Within optB88-vdW, NiCo2Fe in No. 160 (remark: doubtful: it includes the strain energy of another functional's geometry) is found to have an energy of formation of 0.03 eV/atom.
Within hybrid DFT (HSE06), ordered CdBe2Se2.5S0.5 in No. 1 is found to have a calculated band gap of 3.46 eV.
Within hybrid DFT (HSE06), a W substitutional on Bi (W_Bi) in Bi2Ge3O9 in No. 176 (substituted fraction x = 1/4) (remark: doubtful: two programs disagree under PBEsol) is found to have a largest spin moment on one atom of 1.563 μB.
Within DFT (r2SCAN), a Ge substitutional on Si (Ge_Si) (site 4 of 4) in PtSi4P4 in No. 1 (substituted fraction x = 1/16) is found to have a calculated gap between filled and empty levels of 0.085 eV.
a (110)-oriented ULi4O5 surface in No. 87 (9.5 Å thick film) was studied in DFT (r2SCAN), where its ionization energy equals 5.67 eV.
Within SevenNet-l3i5 (machine-learned potential), a (010)-oriented SrCO3 surface in No. 11 (5.1 Å thick film) is found to have a surface energy of 0.63 J/m2.
Within DFT (r2SCAN), a neutral Mo interstitial in MoPd12 in Im-3 (26-atom cell, Pd-rich) is found to have a defect formation energy of 2.37 eV.
a (110)-oriented Al2CuPd2Y3Mg surface in No. 38 (7.5 Å thick film) was studied in DFT (LDA) (remark: doubtful: it includes the strain energy of another functional's geometry), where its surface energy equals 1.67 J/m2.
Within PET-OMAD-S (machine-learned potential), Al5InAs6 in No. 5 is found to have a bulk modulus of 65 GPa.
Fe2TiSr3O9 in No. 164 was studied in r2SCAN-L, where its density of states within about 0.4 eV of the Fermi level equals 0.199 states/eV per atom, its spin polarisation near the Fermi level equals -10.62 % and its largest spin moment on one atom equals 3.055 μB.
Within TASK, the (010) surface of GaAlN2 in Pna21 (9.4 Å film) is found to have a calculated band gap of 3.88 eV.
Within GW (G0W0 from HSE06), ordered HfSe1.5Te0.5 in No. 6 is found to have a calculated widest gap near the Fermi level of 0.530 eV and a calculated gap between filled and empty levels of 0.530 eV.